Calculations on TaMo₂ (space group Cmme) with PBEsol yield a density of states N(E) averaged over approximately EF ± 0.2 eV of 0.556 states/eV per atom, a directionally averaged bare plasma frequency of 6.942 eV and a direction-averaged ρλ of 8.234 10⁻¹⁶ Ω m².
With SevenNet-0 (machine-learned potential), we obtain for gamma titanium aluminide a mean atomic volume of 16 A^3/atom.
With r2SCAN, we obtain for HfNbCN (space group P4/mmm) a ΔEf of -1.3 eV per atom.
With OFR2, we obtain for Sr₅MgS₆ (space group C2/m) (uniaxially strained by +2.4% along [010]) a calculated minimum vertical band gap of 3.090 eV.